We ran rev-vdW-DF2 on a neutral native sulfur interstitial in NbSSe [P$\bar{6}$m2, No. 187] (36 atoms/cell) and found that its density of states within about 0.4 eV of the Fermi energy is 0.530 states/eV per atom. When germanium-site aluminum (next to 4 Sn) in SnGe$_2$ [P3m1, No. 156] (1 in every 16 substituted) is calculated with DFT (PBE), the density of states within about 0.4 eV of the Fermi energy is 0.149 states/eV per atom. When Nb$_3$Al$_5$ [Pmmm, No. 47] is calculated with DFT (PBE), the density of states within about 0.4 eV of the Fermi energy is 0.517 states/eV per atom. We ran DFT (PBE) on orthorhombic PtSi (biaxially strained by -2% in the (001) plane) and found that its density of states within about 0.4 eV of the Fermi energy is 0.243 states/eV per atom.